Calculated properties

amorphous InGaZnO4 of low density (4.75 g/cm³), O atom (of a hydroxyl; neighbours Ga at 1.85 Å (which has 4 O), In at 2.22 Å (5 O); H at 0.983 Å; 0.98 Å from the defect) at interstitial H (charge -1; as a hydroxyl; nearest metals Ga at 2.3 Å, In at 2.6 Å, Zn at 3.0 Å, Ga at 3.1 Å and In at 3.1 Å) by HSE06 ΔSCF on r²SCAN geometries (remark: a learned potential made the glass; metals trap two of the electrons, and in HSE06 such forms are almost never as stable as charge +1; without the cell's charged background, about 0.2 eV higher per unit of positive charge) → ΔBE(O 1s) relative to the O mean in the defect-free film 1.01 eV
an O vacancy near the interface of amorphous HfO2 on amorphous In3GaZn2O8, 4.0 Å into the amorphous In3GaZn2O8 from interface 1, at a site bonded to 3 In + 1 Zn, Fermi level at the VBM of amorphous In3GaZn2O8, against O2 molecules by r²SCAN (remark: one site in one model; the defect moves or rebonds away from this site; not converged with the cell's size; not checked against measurements) → E_form(q = 0) 2.99 eV
amorphous Ta₂O₅ with 4.7×10¹⁴ OH/cm², reaction [C4H9O3P]H* + MoCl5 → [C4H9O3P]MoCl4* + HCl at a full inhibitor layer of butylphosphonic acid (bound by BuPO3H2 + OH* → PC4H10O3* + H2O; 4.7 per nm²), 1.27 nm² cell by HSE06-D3(BJ)//r²SCAN+rVV10 (remark: not checked against measurements; an unconfirmed saddle; one patch of a glass that a learned potential made; the slab has a lower form) → ΔE_TS (vs. separated reactants) 1.88 eV, activation barrier from the adsorbed state 2.59 eV
gas-phase dissociative ionization e⁻ + GaMe2(CF3) → GaMe2⁺ + CF3 + 2 e⁻ by PBE0-D3(BJ)//ωB97X-D3(BJ) (remark: not checked against measurements) → thermodynamic threshold energy at 0 K 9.02 eV
Al(acac)I adsorbed on Al/Ir-terminated IrAl(110), acac: acetylacetonate by RPBE//rev-vdW-DF2 (remark: the same calculation in rev-vdW-DF2 missed its lab check) → reaction energy of formation from solid aluminum and the gases CH₄, H₂O, HI and H₂ 3.04 eV
fluorinated monoclinic HfO2(001), with 7.6 bridging F per nm², recoil ejection of F from the surface, kick 25° from the outward normal at a random open azimuth to the F atom, which has 2 F-Hf bonds to the surface and is outermost, 1.06 nm² cell at 0 K by r²SCAN molecular dynamics (remark: not checked against measurements) → estimated asymptotic outward kinetic energy of F for an initial recoil energy of 10.27 eV 0.66 eV, estimated asymptotic outward kinetic energy of F for an initial recoil energy of 11.66 eV 1.84 eV
interstitial O at the asymmetric 52.2° grain boundary (3 -4 0)/(2 -11 10) (Σ75) in fcc Rh, site ranked 52 of 164 from the most stable by a learned potential, 0.92 solute atoms per nm² by PBEsol + Landauer transport (remark: the same calculation in r2SCAN missed its lab check on pure metals' clean boundaries; the solute changed the boundary's structure) → additional specific resistance due to the solute 0 fΩ m², AR 0.423 fΩ m², mean probability of electron backscattering into the (3 -4 0) grain for incidence from that grain 49.8 %, mean probability of electron backscattering into the (2 -11 10) grain for incidence from that grain 49.2 %, Landauer conductance per unit area 1.169 ×10¹⁵ S/m²
the reaction (CH3)3CN* → CH3C(CH2)(CH3)N* + H* on Mo(111) by RPBE//rev-vdW-DF2 (remark: not checked against measurements) → reaction energy with each species adsorbed separately -0.01 eV